{"formula": "Li2TeO3", "sg": "Cc", "case": "-0.5% biaxial strain in the (100) plane", "xc": "PBE", "remark": "doubtful", "hole mass (harmonic mean over directions) [m_e]": 2.011}
{"formula": "NaMnAs (sodium manganese arsenide)", "sg": "P4/nmm", "case": "+2.4% equibiaxial strain in (110)", "xc": "TASK", "remark": "doubtful", "hole mass (harmonic mean over directions) [m_e]": 0.463}
{"formula": "edgarbaileyite (Hg6Si2O7)", "case": "+1% [010] uniaxial strain", "xc": "PBE", "hole mass (harmonic mean over directions) [m_e]": 0.669}
{"formula": "GeSi2", "sg": "P-3m1", "case": "-1% equibiaxial strain in (0001)", "xc": "GFN1-xTB (tight binding)", "hole mass (harmonic mean over directions) [m_e]": 0.236, "energy relative to the unstrained cell [meV/atom]": 2.460, "mean in-plane stress, positive in tension [GPa]": -1.748}
{"formula": "ScAlO3", "sg": "R32", "case": "+2.4% uniaxial strain along [0001]", "xc": "optB88-vdW", "remark": "doubtful", "hole mass (harmonic mean over directions) [m_e]": 1.320}
{"formula": "BiSbSe2Te", "sg": "P2/m", "xc": "PBE+D3(BJ)", "hole mass (harmonic mean over directions) [m_e]": 0.122}
{"formula": "tetragonal Sr2MgWO6", "case": "under 20 GPa pressure", "xc": "PBE", "remark": "doubtful", "hole mass (harmonic mean over directions) [m_e]": 1.867}
{"formula": "CsTlFBr", "sg": "P4mm", "xc": "r2SCAN", "remark": "doubtful", "hole mass (harmonic mean over directions) [m_e]": 0.641}